Computed values

When F4 Pu2 Se1 in R-3m is calculated with r2SCAN+U, the maximum spin moment within an atomic sphere is 4.47 μ_B.
When Br8 Ca1 Na2 Np1 in P2/m is calculated with r2SCAN+U, the maximum spin moment within an atomic sphere is 2.99 μ_B.
When Ca1 O6 U2 in Immm is calculated with r2SCAN+U, the maximum spin moment within an atomic sphere is 0.89 μ_B.
When Ag1 Mn1 N1 Ni2 in P4/mmm is calculated with r2SCAN meta-GGA, the maximum spin moment within an atomic sphere is 3.23 μ_B.
When Zr8Co3Pd in C222 is calculated with r2SCAN meta-GGA, the maximum spin moment within an atomic sphere is 1.09 μ_B.
When dittmarite-type NH4CoPO4·H2O is calculated with r2SCAN+U+rVV10, the maximum spin moment within an atomic sphere is 2.61 μ_B, the average spin splitting in the highest 1 eV of occupied states is 0.004 eV, the avg. spin splitting (CBM to CBM + 1 eV) is 0.00 eV and the ΔE (lowest non-altermagnetic order minus lowest altermagnetic order) is 0.0 meV per magnetic atom.
We ran r2SCAN+U on As2 Cu1 O6 in P42/mnm and found that its maximum spin moment within an atomic sphere is 0.76 μ_B and its ΔE (lowest non-altermagnetic order minus lowest altermagnetic order) is -22 meV per magnetic atom.
When La2MnFe2 in C2/m is calculated with r2SCAN meta-GGA, the maximum spin moment within an atomic sphere is 3.69 μ_B.
When Cr1 Ru2 Si1 in P4/mmm is calculated with r2SCAN meta-GGA, the maximum spin moment within an atomic sphere is 2.49 μ_B.
When Na3 Pa1 Sc2 Se6 in C2/m is calculated with r2SCAN meta-GGA, the maximum spin moment within an atomic sphere is 1.11 μ_B.
When La1 Mn1 Si2 in P21/m is calculated with r2SCAN meta-GGA, the maximum spin moment within an atomic sphere is 3.16 μ_B. Measurements on La1 Mn1 Si2 (TbFeSi2 type, Cmcm) find an ordered moment of 2.07 μB (for Mn, neutron diffraction).
We ran r2SCAN meta-GGA on Ga2 Rh3 V1 in P4/mmm and found that its maximum spin moment within an atomic sphere is 1.08 μ_B.
When Ti5In2Al in I4/mmm is calculated with r2SCAN meta-GGA, the maximum spin moment within an atomic sphere is 0.57 μ_B.
We ran r2SCAN meta-GGA on Gd1 P1 S1 in Pnma and found that its maximum spin moment within an atomic sphere is 6.99 μ_B and its ΔE (lowest non-altermagnetic order minus lowest altermagnetic order) is -3.1 meV per magnetic atom.
We ran r2SCAN meta-GGA on MnRhIr4 in C2/m and found that its maximum spin moment within an atomic sphere is 3.52 μ_B.
We ran r2SCAN meta-GGA on Cd2 Eu1 in Imma and found that its maximum spin moment within an atomic sphere is 6.92 μ_B.
We ran r2SCAN+U on Cu2 Mn1 O8 P2 in P1 and found that its maximum spin moment within an atomic sphere is 4.16 μ_B.
When Br6 Os1 Tl1 in C2/c is calculated with r2SCAN+rVV10, the maximum spin moment within an atomic sphere is 1.58 μ_B and the ΔE (lowest non-altermagnetic order minus lowest altermagnetic order) is -18 meV per magnetic atom.
When Ag1 O6 Yb3 in P-1 is calculated with r2SCAN meta-GGA, the maximum spin moment within an atomic sphere is 0.93 μ_B.
When Ca4 Mn1 N4 in P-1 is calculated with r2SCAN meta-GGA, the maximum spin moment within an atomic sphere is 2.23 μ_B.
When Fe2 Si2 Th1 in I4/mmm is calculated with r2SCAN meta-GGA, the maximum spin moment within an atomic sphere is 2.31 μ_B.
When Ta3NbFe2 in P4/mmm is calculated with r2SCAN meta-GGA, the maximum spin moment within an atomic sphere is 1.80 μ_B.
We ran r2SCAN meta-GGA on Al1 B2 Co1 Mn1 in Amm2 and found that its maximum spin moment within an atomic sphere is 2.05 μ_B.
We ran r2SCAN+U on F5 Mg1 Mo1 in C2/c and found that its maximum spin moment within an atomic sphere is 1.71 μ_B, its average spin splitting in the highest 1 eV of occupied states is 0.016 eV, its avg. spin splitting (CBM to CBM + 1 eV) is 0.015 eV and its ΔE (lowest non-altermagnetic order minus lowest altermagnetic order) is -0.1 meV per magnetic atom.
When Rh2 Te6 V1 in C2/m is calculated with r2SCAN+rVV10, the maximum spin moment within an atomic sphere is 1.50 μ_B.
We ran r2SCAN meta-GGA on Co1 S8 Ta4 in P63/mmc and found that its maximum spin moment within an atomic sphere is 2.03 μ_B, its average spin splitting in the highest 1 eV of occupied states is 0.025 eV, its avg. spin splitting (CBM to CBM + 1 eV) is 0.019 eV, its maximum current spin polarization is 0.0 % and its ΔE (lowest non-altermagnetic order minus lowest altermagnetic order) is 14 meV per magnetic atom.
When Fe1 P2 Rh1 Sr1 in I-4m2 is calculated with r2SCAN meta-GGA, the maximum spin moment within an atomic sphere is 2.29 μ_B.
We ran r2SCAN+U on Ca1 O8 P2 V1 in C2/m and found that its maximum spin moment within an atomic sphere is 0.81 μ_B.
When SrYb4Si5O17 in P21/m is calculated with r2SCAN meta-GGA, the maximum spin moment within an atomic sphere is 0.95 μ_B and the ΔE (lowest non-altermagnetic order minus lowest altermagnetic order) is -0.3 meV per magnetic atom.
We ran r2SCAN meta-GGA on Co1 Rh2 Se4 in C2/m and found that its maximum spin moment within an atomic sphere is 2.19 μ_B.
We ran r2SCAN meta-GGA on Rh1 Si64 in P-43m and found that its maximum spin moment within an atomic sphere is 0.36 μ_B.
When Ag2 Cl8 Ir1 Li1 in P2/m is calculated with r2SCAN+rVV10, the maximum spin moment within an atomic sphere is 0.27 μ_B.